DFT results

FeIr9Rh2 (P4/mmm) / r²SCAN+rVV10 / density of states within about 0.4 eV of the Fermi energy: 0.993 states/eV per atom / spin polarization near EF: 9.16 % / largest on-site spin moment: 3.257 Bohr magnetons